vdW-DF-cx gives Zn at the Cr position in Rb2NaCrCl6 (Fm-3m) (on 1 of 4 sublattice sites) a total spin moment ms of the cell of 8 μ_B and a highest spin moment of any atom of 2.653 μ_B. HSE06+D3(BJ) gives Bi substituting for Nb in Hf2NbS3Te3 (P3m1) (1 in 4) a substitution energy E_sub of 2.10 eV. r2SCAN gives a (001)-oriented surface of LiCaSb (Pnma) (12.3 Å slab) an ionisation energy of 2.91 eV. HSE06 predicts that MgGeP2 (magnesium germanium phosphide) (P-4m2) has a computed largest spacing between adjacent energy levels near the Fermi level of 1.065 eV and a computed gap between the highest occupied and lowest unoccupied levels of 1.065 eV. When MgGeP2 (sphalerite, F-43m) is measured, the band gap is 2.0 eV. HSE12s predicts that Ti5Ir6Zn (Immm) has a density of electronic states g(E) within roughly 0.4 eV on either side of the Fermi level of 0.423 states/eV per atom. rev-vdW-DF2 gives a neutral Si-on-Cu antisite in BaCuSi (P2_13) (24 atoms per supercell) a density of electronic states g(E) within roughly 0.4 eV on either side of the Fermi level of 0.533 states/eV per atom. HISS predicts that a neutral Zn-on-Rh antisite in MgY3Ir2RhZn2 (Amm2) (36-atom cell) has a density of electronic states g(E) within roughly 0.4 eV on either side of the Fermi level of 0.435 states/eV per atom. PBEsol predicts that the (100) surface of Pb2Sn2S3Te (P-1) (20.7 Å film) (remark: doubtful: the cells may differ in a second way, such as a distortion that only some of them made, so their differences needn't come from the stated change) has a surface energy γ of 0.42 J m⁻². HSE06 predicts that a (101)-oriented surface of Ti6CSb2 (Fm-3m) (19.1 Å slab) has a density of electronic states g(E) within roughly 0.2 eV on either side of the Fermi level of 0.623 states/eV per atom. SCAN+rVV10 gives Ta at the Ti position in ZrTi2N4 (Cmcm) (on 1 of 12 sublattice sites) a density of electronic states g(E) within roughly 0.4 eV on either side of the Fermi level of 0.067 states/eV per atom. MGGAC predicts that a (101) film of Y5RuAg4 (about 10 Å thick (on the ordered crystal's own axes)) has a vacuum work function of 3.52 eV. SOGGA predicts that CoRuPt2Ni6Al6 (Imm2) has a heat of formation of -0.53 eV/atom. r2SCAN gives a neutral N interstitial in TaNb8 (I4/mmm) (27-atom supercell, Ta-rich conditions) a formation enthalpy of -2.83 eV. HSE06 predicts that PtIn2 (I4/mcm) has a computed band gap of 0.00 eV. SCAN+rVV10 predicts that MnS2 (P-3m1) has a density of electronic states g(E) within roughly 0.2 eV on either side of the Fermi level of 0.102 states/eV per atom, a spin polarization P close to the Fermi level of 70.91 % and a highest spin moment of any atom of 3.162 μ_B. Experimentally, MnS2 (Pa-3) has an ordered moment of 5 μB (for Mn, 4.2 K). HSE06 gives a neutral vacancy on the O sublattice (4-fold site) in BiRu3O6 (R3) (30 atoms per supercell) a density of electronic states g(E) within roughly 0.4 eV on either side of the Fermi level of 0.392 states/eV per atom.